Calculated properties

Within ωB97M-V/SMD//B3LYP-D4, the second transition state in the aqueous oxidation of the Si-C bond of Si(OH)F2-CH3 (a cluster model of a low-k organosilicate) by H2O2 with F⁻ (3 further explicit waters, etchant at 1 mol/L, its parts already together, multistep oxidation; at this point: C-O forms, Si-C breaks, O-O breaks and H transfer) (remark: probably too high, as this functional overestimates saddles with a long O-O bond) is found to have a Si-C Wiberg bond order (bond to the leaving group) of 0.52, an intrinsic atomic orbital charge on the central Si of 1.91 e and an intrinsic atomic orbital charge on the leaving C of -0.81 e. Within ωB97M-V/SMD//B3LYP-D4, the first transition state in the aqueous oxidation of the Si-C bond of Si(OH)2F-CH3 (a cluster model of a low-k organosilicate) by H2O2 (3 further explicit waters, etchant at 1 mol/L, multistep oxidation; at this point: Si-O forms and H transfer) is found to have a Si-C Wiberg bond order (bond to the leaving group) of 0.78, an intrinsic atomic orbital charge on the central Si of 1.83 e, an intrinsic atomic orbital charge on the leaving C of -0.93 e and a Si-O Wiberg bond order (forming bond) of 0.36. Within ωB97M-V/SMD//B3LYP-D4, aqueous-phase SiF<sub>3</sub>-CH<sub>2</sub>Si(OH)<sub>3</sub> (initial state, bond at the dash not yet attacked) is found to have a Si-C Wiberg bond order (bond to the leaving group) of 0.82, an intrinsic atomic orbital charge on the central Si of 2.04 e, an intrinsic atomic orbital charge on the leaving C of -1.23 e, a HOMO energy of -11.452 eV and a LUMO energy (may be a diffuse state) of 0.594 eV. Within ωB97M-V/SMD//B3LYP-D4, the second transition state in the aqueous cleavage of the Si-C bond of SiF3-CH2SiH3 (a cluster model of SiC or SiCO) by H3PO4 (3 further explicit waters, etchant at 1 mol/L, associative path; at this point: Si-C breaks and H transfer) is found to have a Si-C Wiberg bond order (bond to the leaving group) of 0.51, an intrinsic atomic orbital charge on the central Si of 1.90 e and an intrinsic atomic orbital charge on the leaving C of -1.11 e. Within ωB97M-V/SMD//B3LYP-D4, the second transition state in the aqueous cleavage of the Si-C bond of SiF3-CH=CH2 (a cluster model of a low-k film, as made or after a plasma) by F⁻ (3 further explicit waters, etchant at 1 mol/L, associative path; at this point: Si-O forms) is found to have a Si-C Wiberg bond order (bond to the leaving group) of 0.73, an intrinsic atomic orbital charge on the central Si of 1.92 e, an intrinsic atomic orbital charge on the leaving C of -0.61 e and a Si-O Wiberg bond order (forming bond) of 0.09. Within ωB97M-V/SMD//B3LYP-D4, the aqueous intermediate for Si-C bond scission in the low-k SiCOH cluster model Si(OH)<sub>3</sub>-CH<sub>3</sub> by HF<sub>2</sub>⁻ (6 further explicit waters, etchant at 1 mol/L, associative path; at this point: adduct) is found to have a Si-C Wiberg bond order (bond to the leaving group) of 0.78, an intrinsic atomic orbital charge on the central Si of 1.81 e, an intrinsic atomic orbital charge on the leaving C of -0.92 e and a Si-F Wiberg bond order (new bond) of 0.46.